- orthorhombic ordered BaZn0.25Cd0.75Sn [Imm2, #44]: MACE-MPA-0 (machine-learned potential) (remark: doubtful: the cell and its end members may not have kept one structure) formation energy referenced to the P63/mmc phases of BaZnSn and BaCdSn 4.516 meV/atom